Q: What does ωB97M-V/SMD//B3LYP-D4 give for the aqueous oxidation of the Si-Si bond of SiF3-SiF3 (a cluster model of silicon) by peracetic acid (1 M etchant, +3 explicit H2O, multi-step oxidation) (remark: this method missed its lab check)?
A: The Gibbs energy of the fourth intermediate relative to the separated reactants (with the bond whole, 25 °C) is -17.3 kJ/mol, the Gibbs energy of the fifth transition state relative to the separated reactants (2 Si-O bonds form, Si-Si breaks and O-O breaks, 25 °C) is -0.4 kJ/mol and the Gibbs energy of the product complex relative to the separated reactants (25 °C) is -598.7 kJ/mol.

Task: estimate the PBE0-D3(BJ)/SMD//B3LYP-D4 result for the aqueous cleavage of the Si-N bond of Si(NH2)F2-NHSiH3 (a cluster model of silicon nitride) by H3PO4 with H3O⁺ (3 further explicit waters, etchant at 1 mol/L, its parts already together, associative path) (remark: this method missed its lab check).
Answer: Gibbs energy of the fourth intermediate relative to the separated reactants (adduct, 25 °C) -71.3 kJ/mol, Gibbs energy of the fifth transition state relative to the separated reactants (Si-N breaks, 25 °C) -20.1 kJ/mol and Gibbs energy of the product complex relative to the separated reactants (25 °C) -85.9 kJ/mol

Task: estimate the ωB97M-V/SMD//B3LYP-D4 result for the aqueous cleavage of the Si-O bond of Si(OH)3-OSn(OH)3 (a cluster model of a silicate of Sn) by H3PO4 (3 further explicit waters, etchant at 1 mol/L, associative path) (remark: this method missed its lab check; includes the metal's uptake of water; the metal may hold too few waters; forms with a further bridge, which can be much lower, were left out).
Answer: Gibbs energy of the fourth intermediate relative to the separated reactants (adduct, 25 °C) 2.1 kJ/mol

Task: estimate the ωB97M-V/C-PCM//B3LYP-D4 result for the aqueous cleavage of the Si-O bond of SiF3-OGa(OH)2(H2O) (a cluster model of a silicate of Ga) by HF2⁻ (3 further explicit waters, etchant at 1 mol/L, associative path) (remark: this method missed its lab check; includes the metal's uptake of water; the metal may hold too few waters; forms with a further bridge, which can be much lower, were left out).
Answer: Gibbs energy of the fourth intermediate relative to the separated reactants (adduct, 25 °C) -22.1 kJ/mol, Gibbs energy of the fifth transition state relative to the separated reactants (Si-O breaks, 25 °C) -21.6 kJ/mol and Gibbs energy of the product complex relative to the separated reactants (25 °C) -25.6 kJ/mol

Q: What does r2SCAN-D4/SMD//B3LYP-D4 give for Si–N bond scission by aqueous HF/H<sub>3</sub>PO<sub>4</sub> in the SiN_x model cluster Si(NH<sub>2</sub>)F<sub>2</sub>-NHSiH<sub>3</sub> (3 extra explicit H2O, [preassociated etchant] = 1 M, associative mechanism) (remark: this method missed its lab check)?
A: The Gibbs energy of the fourth intermediate relative to the separated reactants (adduct, 25 °C) is -28.5 kJ/mol, the Gibbs energy of the fifth transition state relative to the separated reactants (Si-O forms, 25 °C) is -22.8 kJ/mol, the Gibbs energy of the fifth intermediate relative to the separated reactants (adduct, 25 °C) is -88.3 kJ/mol, the Gibbs energy of the sixth transition state relative to the separated reactants (Si-N breaks and H transfer, 25 °C) is -43.7 kJ/mol and the Gibbs energy of the product complex relative to the separated reactants (25 °C) is -93.3 kJ/mol.

Task: estimate the PBE0-D3(BJ)/SMD//B3LYP-D4 result for Si-N bond breaking by H2O (H<sub>3</sub>PO<sub>4</sub>-assisted, aqueous, Si3N4 cluster model Si(NH<sub>2</sub>)<sub>3</sub>-NH<sub>2</sub>) (3 additional explicit H₂O, etchant at 1 mol L⁻¹, associative reaction path) (remark: this method missed its lab check).
Answer: Gibbs energy of the fourth intermediate relative to the separated reactants (adduct, 25 °C) -81.0 kJ/mol

Q: What does ωB97M-V/C-PCM//B3LYP-D4 give for Si-N bond scission by aqueous HF in SiF<sub>3</sub>-N(SiH<sub>3</sub>)<sub>2</sub> (a model cluster for Si3N4) (6 additional explicit H₂O, etchant at 1 mol L⁻¹, associative reaction path) (remark: this method missed its lab check)?
A: The Gibbs energy of the fourth intermediate relative to the separated reactants (adduct, 25 °C) is -14.8 kJ/mol, the Gibbs energy of the fifth transition state relative to the separated reactants (Si-N breaks, 25 °C) is -1.1 kJ/mol and the Gibbs energy of the product complex relative to the separated reactants (25 °C) is -25.5 kJ/mol.